Calculated properties

We ran ωB97M-V//PBE0-D3(BJ) on the gas-phase reaction Ti(C5Me5)(OMe)3 + H2 → TiH(OMe)3 + C5Me5H (remark: not checked against measurements) and found that its activation enthalpy at 298 K (one step, from separated reactants) is 218.2 kJ/mol, its Gibbs energy of activation at 298 K and 1 bar (one step, from separated reactants) is 258 kJ/mol, its Gibbs energy of activation at 500 K and 1 bar (one step, from separated reactants) is 286 kJ/mol and its Gibbs energy of activation at 700 K and 1 bar (one step, from separated reactants) is 314 kJ/mol.
When the 12 O atoms (those within 4 Å of the defect) at interstitial H (charge -1; as H on metal; nearest metals Zn at 1.6 Å, Zn at 1.9 Å, Zn at 2.8 Å, Zn at 3.0 Å and In at 3.1 Å) in amorphous In-Ga-Zn oxide (In:Ga:Zn = 2:1:3) is calculated with DFT (r2SCAN) (remark: not checked against measurements; a learned potential made the glass; the structure isn't a minimum in HSE06; usually not the lowest form at this charge; without the cell's charged background, about 0.2 eV higher per unit of positive charge), the mean initial-state O 1s binding-energy shift (relative to the same atoms without the defect) is -0.04 eV.
We ran harmonic transition-state theory on RPBE//rev-vdW-DF2 on the dissociation of CH3CH2CH2* into CH3CHCH2* and H* on Si-terminated hexagonal MoSi2(10-11) (remark: the surface itself rearranges; the barrier may be too low, as DFT didn't follow the whole path) and found that its log10 of the forward rate constant in s⁻¹ (200 °C) is -3.1, its log10 of the forward rate constant in s⁻¹ (300 °C) is -0.4, its log10 of the forward rate constant in s⁻¹ (400 °C) is 1.5 and its log10 of the backward rate constant in s⁻¹ (300 °C, per site at unit coverages) is -1.2.
When the aqueous equilibrium [Co(H2O)6]²⁺ + Br⁻ ⇌ [CoBr(H2O)5]⁺ + H2O is calculated with LC-ωPBE-D3(BJ)/SMD//B3LYP-D4 with no outer waters (remark: the same calculation in ωB97M-V/SMD missed its lab check; the method's mean absolute error on like measurements is 8.8 log units), the log10 of the binding constant at 25 °C is 6.0.